DFT results

| crystal | symmetry | case | method | remark | result |
|---|---|---|---|---|---|
| AlEt3 adsorbed on bare GaN(10-10) | - | coverage 1.01 per nm², intact | r2SCAN+rVV10 | at best metastable, as a reacted form is lower in r2SCAN+rVV10 | q_ads (Bader, net) 0.26 e; vacuum level shift upon adsorption -0.64 eV |
| a-InGaZnO (In:Ga:Zn = 1:4:1) | - | O atom (neighbours Ga at 1.87 Å (which has 4 O), Zn at 1.97 Å (4 O), Zn at 2.08 Å (4 O), Ga at 2.10 Å (5 O); 2.49 Å from the defect) at interstitial H (charge -1; as H on metal; nearest metals Ga at 1.7 Å, Zn at 1.8 Å, Ga at 2.8 Å, Ga at 3.0 Å and Ga at 3.1 Å) | LAK on r2SCAN geometries | such values missed their lab check; a learned potential made the glass; usually not the lowest form at this charge | ¹⁷O C_Q -2.64 MHz; quadrupolar asymmetry 0.31 |
| gas-phase ligand-exchange reaction MoO2F2 + TiCl4 → MoO2ClF + TiCl3F | - | - | ωB97M-V//ωB97X-D3(BJ) | not checked against measurements; DFT didn't confirm the whole path; a lower saddle may exist | relative enthalpy ΔH of the singlet TS in step 2 of 2 at 298 K (separated reactants as zero) -17.8 kJ mol⁻¹ |
| SiF(CH3)2* → SiFCH3* + CH3* on Pt(111) | - | - | harmonic transition-state theory on rev-vdW-DF2 | this method missed its lab check on barriers | log10 of the forward rate constant in s⁻¹ at 200 °C 7.9; log10 of the forward rate constant in s⁻¹ at 300 °C 8.6; log10 of the forward rate constant in s⁻¹ at 400 °C 9.1; log10 of the reverse reaction rate per site in s⁻¹ at unit coverages and 300 °C 3.3 |
| rutile (O2Ti) | - | ruthenium at the titanium position (Ru_Ti), charge 0, spin 1, about D2h symmetry, nucleus: O with 3 Ti at 1.91 to 1.99 Å, 5.39 Å from the atom with the most spin, mean of 4 alike | r2SCAN on HSE06 geometries | in a test radical the isotropic part was over 25% off the all-electron value | isotropic hyperfine interaction with the oxygen-17 nucleus -0.31 MHz; A_dip(¹⁷O) (A∥ = A_iso + 2A_dip) -0.29 MHz |
| reaction Al(CH3CH(CH2)CH3)(dmap)* → Al(CH3CH(CH2)CH3)* + dmap* on Al/Cu-terminated θ-CuAl2(101) | - | dmap: 1-dimethylamino-2-propoxide | RPBE//rev-vdW-DF2 | this method puts whole depositions too far uphill | ΔrE for separately adsorbed species 0.36 eV |
| amorphous indium-zinc oxide (1:1 In:Zn) | - | H atom (neighbours In at 1.76 Å (which has 3 O), Zn at 2.09 Å (4 O); nearest O at 2.40 and 2.58 Å) at an O vacancy with one H 2.7 Å away (charge 0; as H on metal; the missing O was bonded to 2 In and 1 Zn; the metals nearest to the vacant site are In at 1.7 Å, Zn at 2.1 Å, In at 2.2 Å, In at 3.1 Å and Zn at 3.7 Å) | LAK on r2SCAN geometries | not checked against measurements; a learned potential made the glass; this form is never the stable one in HSE06 | isotropic hyperfine coupling a_iso(¹H) 226 MHz; smallest-magnitude principal value of the ¹H hyperfine tensor 224 MHz; intermediate-magnitude principal value of the ¹H hyperfine tensor 226 MHz; A_max(¹H) (hyperfine principal value of largest magnitude) 227 MHz |
| Cu | #225 | (100) cleavage with Rh replacing Cu atoms at the fracture plane, 3.92 Rh per nm² or 1 per 4 primitive cells of the plane, neutral cell, cut between atomic planes 1.79 Å apart | r2SCAN | this method missed its lab check | segregation energy per Rh atom from the bulk to the relaxed fracture surface (negative for an embrittler) 0.37 eV; change in relaxed work of separation ΔW_sep/W_sep,0 relative to the pure crystal 6.7 % |
| Ir(211) surface reaction Ir(cyclo[CCH2CH2CHCHCH2CH2CH])(EtCp)* → Ir(EtCp)* + cyclo[CCH2CH2CHCHCH2CH2CH]* | - | - | rev-vdW-DF2 | this method missed its lab check; an adsorbate's ring lies on the surface, and has nearly left its metal; the saddle has no imaginary mode on a rigid slab | activation energy from the adsorbed reactant 0.21 eV |
| a-InGaZnO (In:Ga:Zn = 2:1:3) | - | O atom (bonded to 1 Ga and 3 Zn; 2.73 Å from the defect) at interstitial H (charge +1; as a hydroxyl; nearest metals Zn at 2.4 Å, Ga at 2.4 Å, In at 2.4 Å, Zn at 2.6 Å and In at 2.7 Å) | r2SCAN | such values missed their lab check; a learned potential made the glass; includes a lasting rearrangement of the glass | ¹⁷O C_Q 2.45 MHz; quadrupolar asymmetry 0.88 |
| HCl* → Cl* + H* on Cl-precovered Mo(321) (7.2 Cl atoms/nm²) | - | 1.11 nm² cell | harmonic transition-state theory on RPBE//rev-vdW-DF2 | the saddle has no imaginary mode on a rigid slab; the saddle is mainly another motion than the bond's breaking; the reactant is unbound in this method, so this means little | log10 of the forward rate constant in s⁻¹ at 200 °C 10.7; log10 of the forward rate constant in s⁻¹ at 300 °C 10.9; log10 of the forward rate constant in s⁻¹ at 400 °C 11.1 |
| wurtzite AlN co-doped with Be (4.17% of cation sites) and Sn (4.17% of cation sites) | - | stress-free, one quasi-random Al44Be2Sn2N48 cell, lowest unconstrained path found for polarization reversal in 48 formula units | LDA | not checked against measurements | activation barrier for ferroelectric switching 91.6 meV per formula unit |
| NTa | #189 | iodine in an interstitial position (I_i), another low site, I takes a site of N and pushes that atom out, I next to 5 Ta and 5 N, host Ta/N displaced off the lattice sites, 0.41 Å from the nearest ideal N site | r2SCAN | - | d_min(I-Ta) 2.38 Å; d_min(I-N) 2.63 Å; shortest I–V_Ta distance 1.6 Å |
| bare NiO(100) | - | etch step SOCl2(g) → Cl (on 1 Ni) + SOCl (on 2 Ni and 1 O), with the surface's Ni-O parted (SOCl2 breaking its S-Cl bond), 1.38 nm² cell | rev-vdW-DF2//r2SCAN+rVV10 | not checked against measurements; no Hubbard U | reaction energy from the separated reactants to the product -1.58 eV |
| rutile-type TiO2 with 2 substitutional Al on the Ti sublattice and 1 vacancy on the O sublattice per 8-formula-unit cell | - | lowest arrangement found, (110) film clamped to the lattice of MoO2, space group P1 | r2SCAN+rVV10 | not checked against measurements; the film keeps a shear from its dopants' order | in-plane strain εa imposed through the basal lattice constant (tensile > 0) 6.94 %; in-plane misfit strain from the c lattice constant (tensile positive) -5.85 % |
| MoSi2 | #139 | F bound to the Mo vacancy, F next to 1 Si | r2SCAN | rough, from a coarse k-mesh | V_rel 3.4 Å³ |